Simulation summary

Task: estimate the PBEsol result for TaW3Mo2 (Amm2).
Answer: V/N 15.8 A^3/atom

Task: estimate the rigid-ion Morse (force field) result for Ba2ZrTiO6 (Amm2) ((100) plane strained biaxially by -2%) (remark: doubtful).
Answer: minimum optical phonon frequency ω_min at the Γ point (imaginary modes negative) 108.3 1/cm

Q: What does r2SCAN give for ZrNb2MoN4 (Cm) ((100) plane strained biaxially by +1%)?
A: The V/N is 11.2 A^3/atom.

Q: What does PBEsol give for HfZrTiN3 (P3m1) (+2.4% uniaxial strain along [11-20], other dimensions held)?
A: The near-Fermi-level density of states (DOS, window half-width ≈ 0.2 eV) is 0.352 states/eV per atom, the ΔE vs. the undeformed cell is 8.824 meV/atom and the tension-positive uniaxial stress is 10.87 GPa.

Task: estimate the CHGNet 0.3.0 (machine-learned potential) result for IrPt (C2/m) (at 4 GPa).
Answer: V/N 14.9 A^3/atom

Q: What does r2SCAN give for AuPb2Sn2 (Ccc2) ((001) plane strained biaxially by +2%)?
A: The V/N is 27.8 A^3/atom.

Q: What does PBE give for CoNiF4 (Cmmm) ((001) plane strained biaxially by +3.6%)?
A: The largest Ni–ligand distance in the first coordination shell is 2.090 angstrom and the out-of-plane strain ε_⊥ for the (001) orientation is -2.930 %.

Task: estimate the PET-OMat-S (machine-learned potential) result for Fe2CoNi (P2/m) (-2% uniaxial strain along [010]).
Answer: ΔE vs. the undeformed cell 1.530 meV/atom and tension-positive uniaxial stress -1.871 GPa

Q: What does PBEsol give for Cd3MgSe3Te (P3m1)?
A: The V/N is 29.4 A^3/atom.

Q: What does PBE give for W3CrP8 (Cm)?
A: The maximum local spin moment is 0.000 Bohr magnetons.

Task: estimate the revPBE result for L12-ordered Fe3Pt.
Answer: near-Fermi-level density of states (DOS, window half-width ≈ 0.2 eV) 1.123 states/eV per atom, average electron speed at the Fermi level 3.036 10⁵ m/s, DOS spin polarization near E_F -69.01 %, elastic tensor component C11 166.0 GPa, elastic tensor component C12 166.2 GPa and elastic tensor component C44 45.22 GPa

Task: estimate the PBE result for ordered Si0.5Ge0.5 (R3m).
Answer: hole effective mass m_h* harmonically averaged over directions 0.143 m_e

Task: estimate the PBE result for AuInSn2 (P-3m1).
Answer: formation energy -0.08 eV atom⁻¹

Q: What does r2SCAN give for Mn3PtNi2Sb3 (P3m1) ((0001) plane strained biaxially by -3%)?
A: The near-Fermi-level density of states (DOS, window half-width ≈ 0.2 eV) is 0.233 states/eV per atom, the DOS spin polarization near E_F is 59.81 % and the maximum local spin moment is 3.948 Bohr magnetons.

Q: What does PET-MAD-S 1.6 (machine-learned potential) give for ordered CdS0.6Se0.4 (R3m)?
A: The V/N is 26.7 A^3/atom.

Task: estimate the PBEsol+U result for VCuBr2F (P2/m) (at 10 GPa).
Answer: maximum local spin moment 2.655 Bohr magnetons